Calculated properties

cubic perovskite CsPbBr₃, uniaxial strain ∥ [110]: +3%; DFT-PBEsol; energy relative to the unstrained cell 1.579 meV/atom; uniaxial stress, positive in tension 0.441 GPa
Hg₄Zn₄S₅Se₃ [No. 8], uniaxial strain ∥ [100]: +1%; DFT-PBEsol; energy relative to the unstrained cell 0.462 meV/atom; uniaxial stress, positive in tension 0.653 GPa
Pb₂P₂S₇ [No. 5], uniaxial strain ∥ [001]: +1%; PET-OMat-S (machine-learned potential) (remark: doubtful: it relaxed to a cell whose proportions differ from the given one's by over 8%); energy relative to the unstrained cell 0.206 meV/atom; uniaxial stress, positive in tension 0.233 GPa
ZrSiS [P4/nmm], +1% biaxial strain in the (001) plane; DFT (LDA); energy relative to the unstrained cell 2.718 meV/atom; mean in-plane stress, positive in tension 2.836 GPa